Calculated properties

Task: estimate the r²SCAN result for ordered Cs1.5Rb0.5Te in P-4m2 ((001)-plane biaxial strain: +0.75%).
Answer: out-of-plane strain ε_⊥ for the (001) orientation -0.684 %

Q: What does r²SCAN give for AlIn2NAs2 in I-4m2 ((001)-plane biaxial strain: +1%)?
A: The out-of-plane strain ε_⊥ for the (001) orientation is -1.165 %.

Task: estimate the r²SCAN result for β-Mo2HfO8 ((001)-plane biaxial strain: -1%).
Answer: out-of-plane strain ε_⊥ for the (001) orientation 0.758 %

Q: What does r²SCAN give for NiPtIr2 in I-4m2 ((001)-plane biaxial strain: +0.75%)?
A: The out-of-plane strain ε_⊥ for the (001) orientation is -0.708 %.